DFT results

Task: estimate the RPBE//rev-vdW-DF2 result for the reaction Ru(cymene)(chd)* → Ru(cyclo[CH2CHCHCHCHCH])(cymene)* + H* on Ru(10-15) precovered with 11.8 H per nm² (1.69 nm² cell, chd: 1,3-cyclohexadiene, cymene: p-cymene) (remark: no saddle, as the path falls straight to the products).
Answer: top of the proposed energy profile, with the gas-phase reactant as the zero of energy 0.66 eV

Task: estimate the RPBE//rev-vdW-DF2 result for the surface dissociation step IrH(PF3)4* + * → Ir(PF3)4* + H* on Al/Ir-terminated IrAl(110) (remark: the barrier may be far too high, as the top wasn't joined to the reactant; no saddle, as the path falls straight to the products; further bonds break past the saddle).
Answer: top of the proposed energy profile, with the gas-phase reactant as the zero of energy 1.42 eV

Task: estimate the optB88-vdW//rev-vdW-DF2 result for O2* dissociation to 2 O* on Ir(211) + 1.6 MeCp/nm² (lateral cell area: 1.82 nm²) (remark: the same calculation in rev-vdW-DF2 missed its lab check on clean surfaces' barriers; any barrier to entering the layer is left out; no saddle was found on the path).
Answer: top of the proposed energy profile, with the gas-phase reactant as the zero of energy -2.69 eV